fluorine ingress at the (111) face of iridium, the most weakly bound atom of an adsorbed layer of 5.2 F atoms/nm² (3 per cell), with the others left on the surface, from its most stable site on the surface to that 2.15 to 4.3 Å deep | r2SCAN+rVV10 on rescaled rev-vdW-DF2 geometries (remark: not checked against measurements; metastable, as a structure with another adatom moved lies lower; the saddle leads to a state with a displaced host atom; the saddle leads to a state with another adatom moved) | overall barrier (without zero-point energy) 6.55 eV
cubic Si (silicon) [Fd$\bar{3}$m, #227], cleavage fracture on a (111) plane decorated with P_Si substitutional defects, P coverage 3.9 atoms nm⁻² or 1 per 2 primitive 1×1 cells, no net cell charge, cleavage through a 2.36 Å interlayer gap, P on the relaxed free surface after separation | r²SCAN (remark: may depend on the slab's thickness; on a k-mesh that may miss the band edges) | calculated band gap of the slab (with its surface states) 0.35 eV
aqueous [Sn(C3H2O4)(OH)]⁻, distorted trigonal pyramidal, singlet, ligand bound by 2 carboxyl O; ligand, in any protonation state: malonate | B3LYP-D4/C-PCM with no outer waters | highest harmonic wavenumber 3789 cm-1
4H-silicon carbide, vacancy–As defect pair (V$_\text{Si}$–As$_\text{Si}$), Si h site and Si k site, spin polarization 3 μB at q=0, 2 μB at q=-1, metastable atomic arrangement at q=-1 | r2SCAN + one-dimensional multiphonon theory with HSE06 coupling (remark: the same atoms are lower as another defect; the spin is unsure; other routes probably dominate; such values missed their lab check badly, and real capture can be far faster) | direct multiphonon capture cross-section at 300 K (hole capture at charge -1) 1.1e-20 cm²
amorphous Ga-Zn mixed oxide with a molar Ga-to-Zn ratio of 1:2, O atom (bonded to 1 Ga and 3 Zn; 3.48 Å from the defect) at an O vacancy holding two H (charge 0; as two H on metals; the missing O was bonded to 1 Ga and 3 Zn; nearest metals Zn at 2.0 Å, Ga at 2.2 Å, Zn at 2.3 Å, Zn at 2.3 Å and Ga at 3.3 Å) | r²SCAN (remark: such values missed their lab check; a learned potential made the glass) | quadrupole coupling C_Q of ¹⁷O 3.41 MHz | field-gradient asymmetry η 0.75
cubic NiAl (nickel monoaluminide) [Pm$\bar{3}$m, #221], Ta randomly substituted for Al, Mott two-current model, 11.8 in every 100 lattice sites, equivalent to 24% of Al sites, spins initialized ferromagnetically, lattice vibrations neglected, direction-averaged | LDA + Kubo-Greenwood on PBEsol geometries (remark: spin mixing could raise it) | residual resistivity 109 μΩ cm | residual resistivity per defect concentration 9.2 μΩ cm per % of sites
reaction MoO2(acac)2* → MoO2(acac)* + acac* on Mo(321) precovered with 5.4 CO per nm², 1.67 nm² cell, acac: acetylacetonate | rev-vdW-DF2 (remark: this method missed its lab check on clean surfaces' barriers; the surface itself rearranges; the layer rearranges into a higher form than its reference, and a lower one may exist; DFT didn't follow the whole path) | activation barrier from the adsorbed reactant 0.75 eV | energy of the transition state relative to the gas-phase reactant -4.20 eV
monoclinic hafnium oxide [P2$_{1}$/c, #14], vacancy–W defect pair (V$_\text{O}$–W$_\text{Hf}$), O site with Hf coordination number 3 and average bond distance 2.08 Å, supercell moment 3 μB for charge -1, 2 μB for charge -2 | HISS (remark: the spin is unsure; the carrier changes its orbital on the way; from an extrapolated curve; such barriers missed their lab check, and real ones can be far lower) | classical capture barrier from the configuration-coordinate curves (electron capture at charge -1) 0.01 eV
amorphous In-Ga oxide (In:Ga = 1:5), Ga atom (bonded to 4 O; 3.61 Å from the defect) at an O vacancy (charge 0; the missing O was bonded to 3 Ga; nearest metals Ga at 1.5 Å, Ga at 1.7 Å, Ga at 1.9 Å, Ga at 3.6 Å and Ga at 3.6 Å) | HSE06 on r2SCAN geometries (remark: such values missed their lab check; a learned potential made the glass) | quadrupole coupling C_Q of ⁷¹Ga -18.0 MHz
a single Ti adatom on Au(111) under 3% of biaxial tension | r2SCAN+rVV10 (remark: this method missed its lab check on metal adatoms; the adatom is metastable, as it's lower once it enters or rearranges the surface; functionals disagree on its spin) | adsorption energy from the free atom (negative if bound) -3.925 eV
α-alumina [R$\bar{3}$c, #167], Ge–Cl defect pair (Ge$_\text{Al}$–Cl$_\text{O}$), charge -2, atom: Ge with 3 O at 2.05 to 2.11 Å, 1 Al at 2.46 Å and 1 Cl at 2.65 Å, part of the defect | r²SCAN | Bader charge of Ge (ground state) 0.14 e
rhombohedral barium titanate, K replacing Ba | HSE06 (remark: not checked against measurements) | highest stable charge 1 e | lowest stable charge -1 e
rupture of the Ge–N linkage of GeF$_{3}$-NHGe(OH)$_{3}$, a molecular model of the oxidised germanium nitride surface, by the F⁻ anion in aqueous medium, 3 extra explicit H2O, [etchant] = 1 M, associative pathway | ωB97M-V/SMD//B3LYP-D4 (remark: this method missed its lab check) | electronic energy of the fourth transition state relative to the separated reactants (Ge-N breaks) -138.4 kJ/mol | electronic energy of the product complex relative to the separated reactants -175.8 kJ/mol
the aqueous equilibrium [B(C6H5O2)(OH)2] ⇌ [B(C6H4O2)(OH)2]⁻ + H⁺, ligand, in any protonation state: catecholate | r2SCAN-D4/SMD//B3LYP-D4 with 12 explicit outer waters (remark: the same calculation in ωB97M-V/SMD missed its lab check; the method's mean absolute error on like measurements is 2.6 log units) | pKa at 25 °C -0.9
monoclinic gallium oxide, vacancy–Sn defect pair (V$_\text{Ga}$–Sn$_\text{Ga}$), charge 0, spin 1, on the Ga site with 4 O at a mean 1.84 Å and the Ga site with 4 O at a mean 1.84 Å, about C2h symmetry, nucleus: Ga with 4 O at 1.83 to 1.88 Å, 3.27 Å from the atom with the most spin, mean of 4 alike | HSE06 | quadrupole coupling eQVzz/h of ⁶⁹Ga 15.1 MHz | field-gradient asymmetry η 0.48 | net spin on the atom (in its Voronoi cell) -0.001 electrons
clean (100) facet of MgO, etch step COF2(g) → COF (on 1 Mg and 1 O) + F (on 2 Mg), with the surface's Mg-O parted (COF2 breaking its C-F bond), supercell cross-section 1.41 nm² | r2SCAN+rVV10 (remark: the saddle covers only a later part of the step; the saddle may be that of another motion; so low a frequency is only rough) | lower bound on the transition state's imaginary frequency 94 cm-1
oxygen dangling bond (two hafnium neighbors) with added hydrogen close to the interface of amorphous HfO$_{2}$ on single-layer WS$_{2}$, z = 1.4 Å into amorphous HfO$_{2}$, with z = 0 at interface 2 | HISS (remark: one site in one model; a lower structure may be missing; not checked against measurements) | passivation reaction energy (negative if exothermic) exchanging atoms with H2 molecules (Fermi level at mid-gap of monolayer WS2) -2.13 eV
(101) surface of α-cristobalite SiO$_{2}$ with 4.9 Q³ silanols per nm², reaction O-SiH2(SiH3)* + NH3 → O-SiH2(NH2)* + SiH4 (co-reactant's ligand exchange; following O-H* + Si3H8 → O-SiH2(SiH3)* + SiH4; the grafted Si is bonded to one O of the surface), slab area 1.63 nm² per cell | HSE06-D3(BJ)//r2SCAN+rVV10 with a CCSD(T) cluster correction (remark: not checked against measurements) | adsorption energy before reaction (negative if bound) -0.75 eV | reaction energy (from the separated reactants to the separated products) -0.66 eV | reaction energy (from the separated reactants to the adsorbed products, before desorption) -0.93 eV | desorption energy of the gaseous product 0.27 eV
polar orthorhombic (Pca21) Hf0.5Zr0.5O2 with Ce on 12.5% of the cation sites, clamped to the polar phase's (001) plane at 0% biaxial strain, in its own lowest orientation, one quasi-random Hf14Zr14Ce4O64 cell | r2SCAN+rVV10 | effective coordination number of Ce 6.8 | mean bond length of Ce 2.270 Å | effective coordination number of Hf 6.8 | mean bond length of Hf 2.137 Å | effective coordination number of Zr 6.7 | mean bond length of Zr 2.149 Å
interstitial H near SiO$_{2}$ on Si-strained Si$_{0.5}$Ge$_{0.5}$(001), on the a-SiO$_{2}$ side, 5.4 Å from interface 1, bonds: 1 O at charge +1, 1 Si at charge -1 | HSE06 (remark: one site in one model) | net spin moment (charge state 0) 1 μB | intrinsic atomic orbital (IAO) charge of the H atom (charge state 0) 0.01 e | largest Hirshfeld spin of one atom, on H (charge state 0) 0.86 μB
β-Si$_{3}$N$_{4}$(0001) slab with 6.0 NH$_{2}$ and 6.0 NH surface sites per nm², reaction N-AlEt2* + NH3 + NH3 → N-AlEt(NH2)* + C2H6 + NH3 (co-reactant's ligand exchange; following N-H* + AlEt3 → N-AlEt2* + C2H6; the grafted Al is bonded to one N and two NH2 of the surface), slab area 1.50 nm² per cell | rev-vdW-DF2//r2SCAN+rVV10 (remark: r2SCAN+rVV10 missed its lab check on barriers; other bonds change too) | activation barrier (from the adsorbed state) 1.23 eV
wurtzite aluminum nitride [P6$_{3}$mc, #186], Zr–Zn defect pair (Zr$_\text{Al}$–Zn$_\text{Al}$), charge +1, spin 1/2, about Cs symmetry, nucleus: N with 3 Al at 1.90 Å and 1 Zn at 2.18 Å, with the most spin | HSE06 | principal ¹⁴N hyperfine value (smallest in size) -12.5 MHz | principal ¹⁴N hyperfine value (middle in size) -12.5 MHz | principal ¹⁴N hyperfine value (largest in size) 75.2 MHz | core-polarization part of the isotropic ¹⁴N hyperfine coupling -29.1 MHz
H$_{2}$O* dissociation to OH* + H* on CO/Ru(0001) with 9.8 CO species/nm², cell cross-section 1.02 nm^2 | harmonic transition-state theory on RPBE//rev-vdW-DF2 | log10 of the forward rate constant in s⁻¹ (200 °C) 0.1 | log10 of the forward rate constant in s⁻¹ (300 °C) 2.4 | log10 of the forward rate constant in s⁻¹ (400 °C) 4.0 | log10 of the backward rate constant in s⁻¹ (300 °C, per site at unit coverages) 2.9
CuAl2 [I4/mcm], interstitial H next to a vacancy of Al | PBEsol (remark: not checked against measurements) | formation energy relative to that of H's most stable site (extreme Cu-rich limit, where a native defect costs no energy) 0.92 eV | formation energy relative to that of H's most stable site (extreme Al-rich limit, where a native defect costs no energy) 1.36 eV | formation energy relative to that of H's most stable site (chemical potentials midway between their two extremes) 1.14 eV